r2SCAN ΔSCF predicts that an O atom (of a hydroxyl; neighbours In at 2.12 Å (which has 5 O), In at 2.14 Å (5 O), In at 2.63 Å (6 O); H at 0.991 Å; 0.99 Å from the defect) at interstitial H (charge +1; as a hydroxyl; nearest metals Ga at 2.6 Å, In at 2.7 Å, In at 2.8 Å, In at 2.9 Å and Zn at 3.3 Å) in a-InGaZnO (In:Ga:Zn = 5:1:6) (remark: a learned potential made the glass; without the cell's charged background, about 0.2 eV higher per unit of positive charge) has a ΔEB(O 1s) with respect to the pristine-film O average of 1.80 eV.

r2SCAN with half a core hole predicts that a hydroxyl's O at interstitial H (charge +1) in am-InGaZnO₄ (remark: such values missed their lab check; a learned potential made the glass; some sites aren't minima in HSE06; some sites include a lasting rearrangement of the glass) has a site-averaged O K-edge NEXAFS centroid for the 9 atoms with a first coordination shell of 1 In and 1 Ga (528–548 eV window, 1 eV broadening, calibrated to the experimental peak position of ZnO) of 540.21 eV, a site-averaged O K-edge NEXAFS centroid for the 12 atoms with a first coordination shell of 1 In and 2 Zn (528–548 eV window, 1 eV broadening, calibrated to the experimental peak position of ZnO) of 540.15 eV, a mean shift of the O K-edge absorption onset relative to the same atom in the defect-free structure (66 sites) of 2.02 eV and a ΔE_onset (O K-edge XAS, same atom with defect minus without, min over 66 sites) of 0.95 eV.

r2SCAN on HSE06 geometries gives a Zr-for-Hf substitution (Zr_{Hf}) in hafnia (Pca2₁) (charge -1, spin 1/2, about C1 symmetry, nucleus: Zr with 7 O at 2.10 to 2.29 Å, part of the defect and with the most spin) (remark: the electron may be partly the host's own) a site spin magnetisation (Voronoi-cell integration) of 0.429 electrons.

RPBE//r2SCAN+rVV10 gives the reaction O-H* + O-Mg(C5H5)* → (O)2Mg* + CpH (later ligand exchange; following O-H* + MgCp2 → O-Mg(C5H5)* + CpH; the grafted Mg is bonded to one O and one OH of the surface) on α-cristobalite SiO2(101) with 4.9 single silanols per nm² (1.63 nm² cell) (remark: not checked against measurements; may be largely strain) an energy of the separated products relative to the initial state of 0.30 eV, a ΔEr to the adsorbed state, before desorption of 0.07 eV and a ΔE_des (gaseous product) of 0.23 eV.

HISS predicts that interstitial H near the interface of Al2O3 on Si(001) (3.7 Å into the Si from interface 1, the upper (001) face of Si against Al2O3, bonded to 2 Si at charge +1, bonded to 1 Si at charge -1) (remark: one site in one model; the same calculation in HSE06 missed its lab check) has an Et − Ev (0/-1), Si of 1.12 eV.

DD-PBE0 on HSE06 geometries gives the Cd–Mg complex (Cd_{Ga}–Mg_{Ga}) in gallium phosphide (charge -1, spin 1/2, about Cs symmetry, nucleus: Ga with 4 P at 2.30 to 2.37 Å, 2.3 Å from the atom with the most spin, mean of 2 alike) (remark: the isotropic part lacks core polarization) a ⁶⁹Ga isotropic hyperfine coupling of -35.8 MHz and a ⁶⁹Ga anisotropic hyperfine parameter b (A∥ = a + 2b) of -1.06 MHz.

r2SCAN+rVV10 gives a neutral As atom on N's site in pristine AlN(112̄0) (in-plane supercell area of 1.07 nm²) (remark: its k-points omit Γ, so the gap may be too wide) a highest occupied level of the slab (with As in the third atomic layer, relative to vacuum) of -5.40 eV, a lowest unoccupied level of the slab (with As in the third atomic layer, relative to vacuum) of -2.15 eV, a highest occupied level of the slab (with As in the fourth atomic layer, relative to vacuum) of -5.38 eV and a lowest unoccupied level of the slab (with As in the fourth atomic layer, relative to vacuum) of -2.06 eV.

LAK on r2SCAN geometries gives an O atom (bonded to 3 In; 3.62 Å from the defect) at interstitial H (charge +1; as a hydroxyl; nearest metals Zn at 2.5 Å, Zn at 2.5 Å, In at 2.7 Å, In at 2.7 Å and In at 2.8 Å) in amorphous In-Zn oxide (In:Zn = 5:1) (remark: such values missed their lab check; a learned potential made the glass) a nuclear quadrupole coupling constant C_Q of ¹⁷O of 4.11 MHz.

r2SCAN+rVV10 gives the band of the torsion of CH3 bonded to N (4 modes per cell) at the reacting site after the step Ge-H* + Hf(NEtMe)4 → Ge-Hf(NEtMe)3* + HNEtMe on Ge(100)-(2×1):H with one H bonded to each Ge of every dimer (in-plane cell area of 1.3 nm²) (remark: not checked against measurements; the product may have lower forms) an infrared band strength per cell for out-of-plane polarisation of 4.8 km/mol.

r2SCAN predicts that the Mg–P complex (Mg_{Si}–P_{C}) in 4H-silicon carbide (P6₃mc) (4H polytype, charge +1, nearly C3v symmetry, local vibrational mode: the 2nd highest of 3, mostly of atoms other than the defect's Mg, in a phonon gap) (remark: its lab check passed, but had no case like this; the ground state's spin is unsure) has a harmonic vibrational wavenumber of 713 1/cm, a harmonic vibrational frequency (96-site supercell, single k-point) of 719 1/cm and a harmonic LVM frequency ω with ¹³C instead of ¹²C at one C neighbor 2.48 Å from the defect Mg atom of 701 1/cm.

r2SCAN gives a Zn atom (bonded to 4 O; to 5 O without the defect; 2.35 Å from the defect) at an O vacancy holding one H (charge +1; as H on metal; the missing O was bonded to 2 Ga and 2 Zn; nearest metals Zn at 1.8 Å, Ga at 1.9 Å, Ga at 2.4 Å, Zn at 2.4 Å and Ga at 3.5 Å) in amorphous In-Ga-Zn oxide (In:Ga:Zn = 1:3:6) (remark: not checked against measurements; a learned potential made the glass; without the cell's charged background, about 0.2 eV higher per unit of positive charge; with the core hole its sign may differ) an initial-state Zn 1s core-level binding energy shift relative to the Zn average in the defect-free film of 0.27 eV and an initial-state ΔBE(Zn 1s) vs. the same atom without the defect of 0.30 eV.

r2SCAN+rVV10 gives calcium- and zirconium-codoped wurtzite GaN, with 8.33% and 8.33% of cation sites occupied, respectively ((0001) film under -2% biaxial strain, one quasirandom Ga₄₀Ca₄Zr₄N₄₈ supercell, lowest of the unconstrained polarization-reversal paths found, 48 f.u. reversed) (remark: not checked against measurements) an energy barrier to polarisation reversal, ΔEb of 102.8 meV per formula unit.

RPBE on rescaled PBEsol geometries gives adsorbed atomic F on the (111) surface of Ir (Fm-3m) (unreconstructed, with the B step (close-packed, with a triangular microfacet), on the vicinal (332) surface with terraces 12.5 Å wide, one F per 8.1 Å of step, with F at the step, bonded to 1 Ir of the step's edge) (remark: not checked against measurements) a relative energy ΔE with respect to the most favorable terrace site of -0.54 eV.

PBEsol gives polar orthorhombic (Pca21) ZrO2 with La on 6.25% of the cation sites and compensating vacancies on 1.56% of the O sites (clamped to the polar phase's (001) plane at -3% biaxial strain, in its own lowest orientation, one quasi-random Zr30La2O63 cell) (remark: not checked against measurements) a shortest pseudocubic lattice parameter of 4.924 angstrom, a bpc (apc ≤ bpc ≤ cpc) of 5.126 angstrom and a longest pseudocubic axis of 5.347 angstrom.

LDA on PBEsol geometries predicts that nickel atoms randomly occupying tungsten lattice sites in tungsten (Im3̄m) (c = 12.0/100 per lattice site) has a g(EF), electronic density of states per atom at the Fermi level of 0.69 states/(eV atom).

rev-vdW-DF2 gives a bilayer of SnSSe (Se-Sn-S from the bottom) on SnSSe (S-Sn-Se from the bottom) in AbC BcA stacking (site order: bottom to top, uppercase = anion) (remark: not checked against measurements) a rigid-layer shear mode frequency of 13.8 1/cm and an interlayer breathing mode of rigid layers of 27.9 1/cm.

r2SCAN with semicore states gives a Zn atom (bonded to 4 O at 1.94 to 2.10 Å) (the higher in coupling of 2 such) in a-InZnO (In:Zn = 1:3) (defect-free, melt-quenched sample 5) (remark: such values missed their lab check; a learned potential made the glass) a ⁶⁷Zn quadrupole coupling C_Q (eQV_zz/h) of -20.7 MHz.

PBE0-D3(BJ)//ωB97X-D3(BJ) gives the gas-phase dissociative ionization e⁻ + Ga(OH)(Me-amd)2 → Ga(OH)(Me-amd)⁺ + Me-amd + 2 e⁻ (Me-amd: N,N'-dimethylacetamidinato) (remark: not checked against measurements) a reaction threshold energy from thermochemistry at 0 K of 9.32 eV.

HSE06 on r2SCAN geometries predicts that a Ga atom (bonded to 4 O; to 5 O without the defect; 3.34 Å from the defect) at an O vacancy (charge 0; the missing O was bonded to 1 In, 1 Ga and 1 Zn; nearest metals Zn at 2.1 Å, In at 2.3 Å, Ga at 2.5 Å, Ga at 2.6 Å and Zn at 3.2 Å) in amorphous In-Ga-Zn oxide (In:Ga:Zn = 3:2:1) (remark: such values missed their lab check; a learned potential made the glass) has a C_Q(⁷¹Ga) of -32.1 MHz.

r2SCAN gives Ni replacing Si at a full screw dislocation in silicon (Fd3̄m) (Burgers vector 1/2⟨110⟩, line along ⟨110⟩, core structure: glide set, reconstructed with a double period, one defect per 15.4 Å of line) a nearest-neighbor distance of Ni at the dislocation core, charge state 0 of 2.27 angstrom, a net atomic charge of Ni at the dislocation core from Löwdin population analysis, charge state 0 of 0.48 e, a lowest-energy site to core center distance (q = 0) of 2.7 angstrom and a ΔV/V (Voronoi) of its most favorable site in the clean core (q = 0) of 4.8 %.

TASK predicts that interstitial H near the interfaces of the ZrO₂/SiO₂/Si(001) structure (a-ZrO₂, 1.0 Å from interface 3 = 2nd SiO₂/ZrO₂ interface, bonds to 1 O (charge +1) or 2 Zr (charge -1)) (remark: one site in one model; the H stays a proton, with its electrons on the stack's own atoms; not converged with the cell's size; its depth differs with its charge; the same calculation in HSE06 missed its lab check) has a U_eff = E(q+1) + E(q−1) − 2E(q) at q = 0 of -3.25 eV.

LC-ωPBE-D3(BJ)/SMD//B3LYP-D4 gives the aqueous cleavage of the Si-O bond of SiF3-OSi(OH)3 (a cluster model of SiO2) by HF (no further explicit waters, etchant at 1 mol/L, associative path) (remark: this method missed its lab check; no saddle was found, so a constrained structure stands in for it) a ΔG‡(TS2) with respect to the separated reactants for Si–O bond scission at 25 °C of 22.3 kJ/mol.

B2GP-PLYP-D3(BJ)//ωB97X-D3(BJ) predicts that the gas-phase dissociative ionization e⁻ + Mo(NtBu)2(NMe2)2 → Mo(NtBu)2(NMe2) + NMe2⁺ (rearranged) + 2 e⁻ (remark: not checked against measurements) has a reaction threshold energy from thermochemistry at 0 K of 9.18 eV.

r2SCAN gives an O atom (bonded to 4 Zn; 3.55 Å from the defect) at an O vacancy (charge 0; the missing O was bonded to 2 Ga and 1 Zn; nearest metals Ga at 1.6 Å, Ga at 1.8 Å, Zn at 2.5 Å, Zn at 3.0 Å and Zn at 3.4 Å) in a-GaZnO (Ga:Zn = 1:5) (remark: not checked against measurements; a learned potential made the glass; with the core hole its sign may differ) an initial-state O 1s core-level binding energy shift relative to the O average in the defect-free film of -0.25 eV and an initial-state ΔBE(O 1s) vs. the same atom without the defect of 0.24 eV.

rev-vdW-DF2 gives Al(C₂H₅)₃* → Al(C₂H₅)₂* + C₂H₅* on the Al/Rh-terminated RhAl(110) surface with 15.8 preadsorbed Al atoms/nm² (in-plane cell area 1.01 nm²) (remark: the surface itself rearranges) an aluminum-carbon distance in the activated complex (bond being broken) of 2.80 angstrom, a ν‡ (magnitude of the imaginary frequency, fixed slab) of 21 1/cm and a zero-point vibrational energy correction to the forward reaction barrier of -0.01 eV.

r2SCAN predicts that the recoil ejection of AlCl from the surface of pristine Al(100) after an uptake of 12.6 Cl atoms nm⁻² (kick along the outward normal to the group fragment of 1 Al and 1 Cl as a whole with ligands that it shared with its neighbours, which has 4 Al-Al and 1 Cl-Al bonds to the surface and whose Al lies 3.74 Å below the highest atom, 1.27 nm² cell at 0 K) (remark: this method missed its lab check on differences between elements' cohesive energies) has a frozen-atom removal energy (to take neutral fragment of 1 Al and 1 Cl far away with every atom frozen) of 3.79 eV.

r2SCAN+rVV10 gives an isolated Ga adatom on Cu(110) a shortest distance to an Cu atom at the most stable adsorption site of 2.46 angstrom, a vertical distance above the outermost atom of the clean surface, at the minimum-energy site of 1.21 angstrom, a q_Bader at the most stable adsorption site of 0.17 e and an absolute value of the Hirshfeld-projected spin moment on the adatom, most stable site of 0.00 Bohr magnetons.

optB86b-vdW on r2SCAN geometries predicts that vacancy-mediated migration of Na in rhenium (P6₃/mmc) (substitutional on the Re site, paired with V_Re) (remark: the same calculation in r2SCAN missed its lab check on differences between solutes) has a diffusion activation energy at the equilibrium vacancy concentration of 4.51 eV and an activation energy of diffusion at a fixed vacancy concentration of 1.18 eV.

HSE06//r2SCAN+rVV10 predicts that the removal of one surface atom as SrBr2(g) on SrO-terminated (001) surface of tetragonal SrTiO₃, bare before adsorbing 7.4 HBr per nm² (surface area of 1.21 nm² per cell) (remark: not checked against measurements; a rebuilt layer, which a real surface needn't reach; an upper bound) has an E_removal (easiest site found, any ligands from the surface) of 2.88 eV.

PBE0-D3(BJ)//ωB97X-D3(BJ) gives the product complex of the gas-phase ligand exchange Ni(Me-amd)2 + AlH3 → NiH(Me-amd) + AlH2(Me-amd) (singlet; Me-amd: N,N'-dimethylacetamidinate) (remark: not checked against measurements; spin-contaminated) a H − H(separated reactants) at 298 K of -228.9 kJ/mol.

rev-vdW-DF2 gives the reaction Rh(acac)(cod)* → Rh(cyclo[CH2CH2CHCHCH2CHCHCH])(acac)* + H* on Rh(111) precovered with 5.7 CO per nm² (1.57 nm² cell, acac: acetylacetonate, cod: 1,5-cyclooctadiene) a carbon-hydrogen distance in the activated complex (bond being broken) of 1.57 angstrom, a ν‡ (magnitude of the imaginary frequency, fixed slab) of 908 1/cm, a total net Bader charge of the adsorbed species in the TS geometry of 0.08 e and a zero-point vibrational energy correction to the forward reaction barrier of -0.18 eV.

r2SCAN gives a self-supporting film (orientation (111), thickness 2.97 nm) of tantalum carbide (Fm3̄m) (23 atomic layers thick, Ta-terminated top and bottom, current in the [101̄] direction at 300 K) (remark: not checked against measurements) a G_ball/W (ΔEF = -0.2 eV) of 23.6 G₀/nm, a G_ball/W (ΔEF = -0.1 eV) of 22.9 G₀/nm, a G_ball/W (ΔEF = +0.1 eV) of 20.3 G₀/nm and a G_ball/W (ΔEF = +0.2 eV) of 23.3 G₀/nm.